Calculated properties

NiTa2Cl12 (nickel tantalum chloride) in P-1; r2SCAN+rVV10; enthalpy of formation: -1.51 eV/atom